PBEsol predicts that Au2CuPbTe4 (I-42m) has a DOS near E_F (about ±0.2 eV) of 0.520 states/eV per atom, an arithmetic mean of the Voigt and Reuss shear moduli of 11.53 GPa, a Hill-averaged Young's modulus of 32.33 GPa, a c11 of 64.93 GPa, a c12 of 49.68 GPa and a c13 of 51.40 GPa. r²SCAN gives MgFeC2O6 (R-3) a highest spin magnetic moment among all atomic sites of 3.678 Bohr magnetons. SevenNet-0 (machine-learned potential) gives orthorhombic ScHfPt4Si2 (Amm2, #38) a lowest zone-centre optic mode frequency (negative when imaginary) of 42.41 cm^-1. HSE06 predicts that orthorhombic Sc4SbS2 (Cmcm, #63) has a DOS near E_F (about ±0.4 eV) of 0.397 states/eV per atom.